First-principles data

GGA-PBEsol predicts that a substitutional Cu impurity at the Mg site (CuMg) in MgPbO₃ (R3c) (1/8 substitution) has an a-axis length of 5.408 Å, a c lattice constant of 14.34 Å, an average nearest-neighbor distance at the 6-coordinate dopant site of 2.083 Å and a ΔV/V (per-atom volumes) of -0.108 %.

PET-OMat-S+D3(BJ) (machine-learned potential) gives WMoSe₃Te (Pmn2₁) a lowest zone-center optical phonon frequency (negative if imaginary) of 23.61 cm-1.